When Ag3 As1 Nd1 [Cmme] is calculated with BEEF-vdW, the heat of formation is -0.44 eV/atom.
When TaF3 [Pm-3m] is calculated with r2SCAN+rVV10, the heat of formation is -2.70 eV/atom.
When BiSn<sub>3</sub>Li<sub>8</sub>Na<sub>4</sub> [Pm-3m] is calculated with r²SCAN, the heat of formation is -0.40 eV/atom.
In experiments on NiSi2 (Fm-3m), the formation enthalpy is -86.5 kJ/mol (298 K). We ran r²SCAN on nickel disilicide (NiSi<sub>2</sub>) [Fm-3m] and found that its heat of formation is -0.34 eV/atom.
We ran PBEsol on Sn<sub>2</sub>AsSe [R-3m] and found that its heat of formation is -0.23 eV/atom.
We ran HSE06 on Ir<sub>2</sub>TiZrAs<sub>2</sub> [P-4m2] and found that its heat of formation is -1.09 eV/atom.
When GaAl2P3 [R3m] is calculated with r2SCAN+rVV10, the heat of formation is -0.65 eV/atom.
We ran r2SCAN+U on FeMnO<sub>3</sub> [P2<sub>1</sub>] and found that its heat of formation is -1.80 eV/atom.